First-principles data

TASK run on Sn2Ge2S3Se5, Al_Ge defect (next to 2 S and 4 Se) in a sheet, 1-in-4 replacement (remark: doubtful) finished: E_vac − E_F = 6.58 eV
r²SCAN run on triclinic MoNb2Ti4 (space group P-1) finished: mean density of states in a window of roughly ±0.2 eV centred on E_F = 1.228 states/eV per atom
LDA run on Ba2GeAs2 (space group P21/c), Sb substituting for As (site 2 of 2), 1 in 16 (remark: doubtful: it includes the strain energy of another functional's geometry) finished: substitutional energy = 0.40 eV
LDA run on AgCuNiSn (space group P21/m) finished: mean density of states in a window of roughly ±0.4 eV centred on E_F = 0.398 states/eV per atom
GGA-PBEsol run on trigonal MoNb6TaC4 (space group P3m1), V_C× defect (site 2 of 4), 48-site supercell, all Δμ = 0 relative to the elemental phases finished: formation energy = 3.10 eV
HSE run on cubic GaCuPdIr (space group F-43m), (110) slab, 6.3 Å thick layer (remark: doubtful: it includes the strain energy of another functional's geometry) finished: γ_surf = 1.76 J/m2
r2SCAN+D3(BJ) run on Pt4S2Se3Te3 (space group Pm) finished: mean density of states in a window of roughly ±0.4 eV centred on E_F = 0.262 states/eV per atom
LDA run on ZrPtSe4 (space group C2/m), neutral Li interstitial, 36-atom cell, from the pure elements (remark: doubtful: it includes the strain energy of another functional's geometry) finished: formation energy = -1.70 eV
r²SCAN run on GaPt3Ag12 (space group Im-3m) finished: V/N = 16.7 Å³ per atom
GGA-PBEsol run on tetragonal Ga4Ti2Tb (space group I4/mmm) finished: magnetization M = 0.85 μ_B/atom
HISS run on monoclinic CoZr2Ge2 (space group C2/m) finished: mean density of states in a window of roughly ±0.4 eV centred on E_F = 0.386 states/eV per atom
optPBE-vdW run on orthorhombic HfSr2S4 (space group Pbam) finished: calculated electronic band gap = 1.53 eV
r²SCAN run on 4H-Ag (space group P63/mmc) finished: mean density of states in a window of roughly ±0.4 eV centred on E_F = 0.247 states/eV per atom
GGA-PBEsol run on rhombohedral Al2Ga3P2Sb3 (space group R3m), (11-20) slab, 6.2 Å thick layer finished: γ_surf = 0.63 J/m2
DD-RSH-CAM run on trigonal MnTi2Ba3O9 (space group P-3m1), Li_i× defect, 45 atoms/cell (remark: doubtful) finished: calculated largest gap near E_F = 3.518 eV
r²SCAN run on rhombohedral AlZn2Pt4La (space group R-3m), (10-10) slab, 6.2 Å thick layer finished: E_vac − E_F = 4.04 eV
r²SCAN run on Cd4SSe3 (space group C2/m), neutral Se vacancy (site 1 of 2), 32-atom cell finished: average displacement of first-nearest-neighbor atoms away from the defect site = 0.178 angstrom, maximum atomic displacement in the host lattice = 0.208 angstrom
HSE run on NbIr8 (space group I4/mmm), neutral Nb-on-Ir antisite (next to 11 Ir and 1 Nb), 27-atom cell, Nb-rich (remark: doubtful: it includes the strain energy of another functional's geometry) finished: formation energy = -1.80 eV
r2SCAN+D3(BJ)-ATM run on cubic CaSiO3 perovskite (space group Pm-3m), Y_Ca defect, doped with 7.14% yttrium (remark: doubtful: the cell's symmetry or starting geometry may have kept it from a lower structure) finished: calculated largest gap near E_F = 4.853 eV
HSE run on tetragonal ZnCdO2 (space group I-42d), V_Cd× defect, 32 atoms/cell finished: calculated highest occupied to lowest unoccupied eigenvalue gap = 1.059 eV, net spin magnetization integrated over the cell = 2 μ_B, highest spin magnetic moment among all atomic sites = 0.419 μ_B
r2SCAN+rVV10 run on orthorhombic Ga2SrS2Se2 (space group Cccm), S_Se× defect, 42-site supercell, all Δμ = 0 relative to the elemental phases finished: formation energy = -0.36 eV
r²SCAN run on CuSnBaSe3, (001)-oriented film, roughly 9 angstroms thick, using the ordered phase's crystallographic axes, outermost selenium atoms replaced by sulfur finished: mean density of states in a window of roughly ±0.2 eV centred on E_F = 0.593 states/eV per atom
GGA-PBEsol run on monoclinic Cu2I3 (space group Cc), (010) slab, 12.3 Å thick layer finished: γ_surf = 0.17 J/m2
r2SCAN+SOC run on tetragonal Ir2Zr2La (space group I4/mmm), (100) slab, 6.8 Å thick layer (remark: doubtful: it includes the strain energy of another functional's geometry) finished: γ_surf = 1.71 J/m2